{"formula": "barium fluorogermanate", "sg": "R-3, no. 148", "xc": "optPBE-vdW", "computed smallest direct gap [eV]": 6.116}
{"formula": "CdCuOS", "sg": "P4/nmm", "case": "-0.75% biaxial strain in the (100) plane", "xc": "PBEsol+DMFT", "largest lasting moment of a d shell in the paramagnet [μB]": 0.717, "largest instantaneous moment of a d shell [μB]": 0.880}